* alpha-NaMnO2 (C2/m): r2SCAN+SOC manganese orbital moment m_orb for the [1 −0.15 −0.91] spin direction -0.018 μ_B, manganese orbital moment m_orb for the [−0.91 1 −0.95] spin direction -0.001 μ_B